Simulation summary

[MACE-MPA-0 (machine-learned potential)] GdCo3Ni2 (Cmmm) (remark: not the ground state): ΔE_f = -0.2 eV per atom
[PBEsol] Cd2Mn3Te5(11-20) surface (R3m), 4.5 Å film (remark: not the ground state): ionization energy = 4.6 eV